Calculations on CuGeSiP3 (No. 9) with PBEsol yield a configurational energy relative to the ordered Cm structure containing 71% unlike pairs of -5.192 meV per atom.
Calculations on beryllium copper gallium selenide (BeCuGaSe3) (No. 9) with HSE06 yield a configurational energy relative to the ordered Cm structure containing 71% unlike pairs of -0.453 meV per atom.
Calculations on AgZnAlSe3 (Cm) (Cm order with 57% unlike pairs) with HSE06 yield a configurational energy relative to the ordered Cm structure containing 71% unlike pairs of 11.84 meV per atom.
With PBEsol, we obtain for silver cadmium indium selenide (AgCdInSe3) (No. 9) a configurational energy relative to the ordered Cm structure containing 71% unlike pairs of -0.307 meV per atom.
Calculations on magnesium silver aluminum selenide (MgAgAlSe3) (No. 8) (ordered, space group Cm, 57% unlike pairs) with rev-vdW-DF2 (remark: doubtful: it includes the strain energy of another functional's geometry) yield a configurational energy relative to the ordered Cm structure containing 71% unlike pairs of 60.45 meV per atom.